| Crystal | System | Functional | Remark | Result |
|---|---|---|---|---|
| bare Cu(111) substrate | ordered monolayer of the alkyne C6H10 (R-C≡CH → RCC* + ½ H2, R = butyl), molecules packed at 4.55 per nm², 1 to a cell | rev-vdW-DF2 | this kind of calculation missed its lab check; such changes were mostly too negative | work function change upon coating -2.03 eV |
| gaseous cyclohexene | C atom (bonded to 2 H and 2 C; C-C 1.53 Å; one of 2 alike), isolated gas-phase molecule | r2SCAN+rVV10 | - | d<sub>min</sub>(C–H) 1.09 Å; d<sub>max</sub>(C–H) 1.10 Å |
| amorphous In-Ga-Zn oxide (In:Ga:Zn = 2:2:1) | O atom (bonded to 2 In, 1 Ga and 1 Zn; 3.35 Å from the defect) at interstitial H (charge -1; as a hydroxyl; nearest metals Ga at 2.3 Å, In at 2.5 Å, In at 2.7 Å, In at 2.9 Å and Zn at 3.2 Å) | HSE06 on r2SCAN geometries | such values missed their lab check; a learned potential made the glass; metals trap two of the electrons, and in HSE06 such forms are almost never as stable as charge +1 | ¹⁷O QCC (C_Q) 3.30 MHz |
| clean tungsten (110) surface | H2O adsorbed on a full inhibitor layer of methanesulfonic acid (bound by MeSO3H → CH3SO3* + ½ H2; 6.1 per nm²), in-plane cell area 1.48 nm² | r2SCAN+rVV10 | this method missed its lab check on layers' densities and losses; includes a rearrangement of the surface | molecular adsorption energy (negative if bound) -1.36 eV |
| cubic zinc-blende AlN with 8.33% of the cations substituted by La | 0 GPa, Al<sub>44</sub>La<sub>4</sub>N<sub>48</sub> quasirandom supercell, single configuration | r2SCAN+rVV10 | - | volume per cation 22.21 Å3 |
| silicon adatom on the mixed palladium–silicon termination of Fe<sub>2</sub>P-type Pd<sub>2</sub>Si(11-21) | surface atoms displaced to the lowest-energy structure found in the as-cut cell | DFT-PBEsol | the same calculation in r2SCAN missed its lab check on pure metals' adatoms; the crystal distorts easily, so it may depend on the cell; the path runs obliquely to this direction | E<sub>m</sub> (∥ [11-2]) 0.70 eV; effective diffusion barrier along [11-2], formation energy plus migration barrier, stoichiometric crystal at 300 °C 1.54 eV; E<sub>m⊥</sub>, migration barrier perpendicular to the [11-2] direction 0.70 eV; Q<sub>⊥</sub> (E<sub>f</sub> + E<sub>m</sub>) for diffusion perpendicular to [11-2], stoichiometric crystal at 300 °C 1.54 eV |
| solution-phase equilibrium [Ni(OH)(H<sub>2</sub>O)<sub>5</sub>]⁺ ⇄ [Ni(OH)<sub>2</sub>(H<sub>2</sub>O)<sub>4</sub>] + H⁺ (solvent: water) | - | r2SCAN-D4/SMD//B3LYP-D4 with 12 explicit outer waters | the same calculation in ωB97M-V/SMD missed its lab check; the method's mean absolute error on like measurements is 2.6 log units | pK_a at 25 °C 8.3 |
| amorphous SiO<sub>2</sub> with 4.1 OH per 100 Å² of surface | reaction O-H* + MoCp2H2 → O-MoH2(C5H5)* + CpH (MoCp2H2 = bis(cyclopentadienyl)dihydridomolybdenum), in-plane cell area 1.45 nm² | optB88-vdW//r2SCAN+rVV10 | not checked against measurements; one patch of a glass that a learned potential made; the reference surface relaxed to a lower form; the slab has a lower form | reaction energy from the separated reactants to the adsorbed products -0.78 eV; ΔE, separated reactants → separated products 0.87 eV; energy cost of desorbing the volatile by-product 1.65 eV |